First-principles data

Nb7Ta2 in C2/m, monoclinic; HISS; DOS within ~0.2 eV of EF 1.128 states/eV per atom
(100) CaClInO2 surface in C2/m, monoclinic, thickness t = 10.8 Å; HISS; electron affinity 3.7 eV
CaBi2RuO6 in R3, Cd substituting for Bi (site 1 of 2), 1 in 6; r²SCAN; lattice parameter a 5.758 Å; c-axis length 14.39 Å; average distance from the impurity site to the 6 nearest atoms 2.402 Å; relative change in mean atomic volume -1.828 %
CNNbTa in P6_3mc, hexagonal, neutral nitrogen vacancy, 32-atom supercell, referenced to the pure elements; HSE (remark: doubtful: it includes the strain energy of another functional's geometry); energy of formation 2.4 eV